At the r²SCAN+rVV10 level, a surface Ti atom (bonded to H and 8 Si; level with the adsorbate-free surface's top heavy atom) beside intact adsorbed SiH(NMe2)3 on bare C54-TiSi2(001) (coverage 0.64 per nm²) (remark: the thin slab distorts; the surface is metastable, as it has a lower form) shows a bond length Ti-H of 2.02 Å, a shortest bond length Ti-Si of 2.54 Å and a longest bond length Ti-Si of 2.86 Å.